Simulation summary

[DD-RSH-CAM] Si₂ON₂ in Cmc2₁, substitutional Li impurity at the Si site: nearest-neighbour Li–O distance, charge state +1 = 1.74 angstrom, Δr(Li) from the lattice site, q = +1 = 2.49 angstrom
[r²SCAN] HfZrO₄ in P2₁, Li interstitial defect, alloy with an ordered atomic arrangement (remark: this charge state isn't settled): nearest-neighbour Li–O distance, charge state -1 = 1.82 angstrom
[r²SCAN] PbZrO₃ in Pbam, Li interstitial defect: nearest-neighbour Li–O distance, charge state +1 = 2.02 angstrom